Task: estimate the r2SCAN+rVV10 result for a single Mo atom adsorbed on a pseudomorphic Nb single layer on Mo(110) (remark: the added element's arrangement is assumed).
Answer: adatom–Nb bond length (shortest) at the most stable site 2.46 Å, adatom height at the lowest-energy site, relative to the outermost atom of the clean surface 1.83 Å, Bader charge at the preferred adsorption site -0.45 e and size of the adatom's Hirshfeld spin moment at its lowest-energy binding site 0.00 μB

Q: What does r2SCAN+rVV10 give for Co/Nb(110) (single adatom) (remark: functionals disagree on its spin)?
A: The d<sub>TS</sub>(ad–Nb), shortest, lowest-barrier hop is 2.43 Å, the adatom z coordinate at the saddle point of the easiest hop, with the clean surface's topmost atom at z = 0 is 1.86 Å, the Bader charge at the transition state of the lowest-barrier hop is -0.46 e and the Hirshfeld spin moment (absolute value) of the diffusing adatom at the top of the lowest hopping barrier is 1.89 μB.